Computed values

crystal  theory  remark  log10 of the reaction probability per collision (100 °C, singlet path, high-pressure limit)  log10 of the reaction probability per collision (200 °C, singlet path, high-pressure limit)  log10 of the reaction probability per collision (300 °C, singlet path, high-pressure limit)  log10 of the reaction probability per collision (400 °C, singlet path, high-pressure limit)
gas-phase oxidative addition WCp2 + GeH4 → WH(GeH3)Cp2  transition-state theory with Eckart tunneling on ωB97M-V//ωB97X-D3(BJ)  this method missed its lab check on rates; spin-contaminated; needs a change of spin, so may be far slower; another path, which needs no crossing of spins, may set the rate; may be far slower at low pressure; strong spin-orbit coupling is left out  -7.3  -6.4  -5.9  -5.4